At the GGA-PBEsol level, Ce2Pt3Ge5 [Ibam] shows a log10 of the Kondo temperature TK in K of 0.4, a probability of the Ce 4f⁰ configuration (Kondo model) of 1 % and a 4f hybridization strength averaged over the 3 eV below the Fermi level of 80 meV.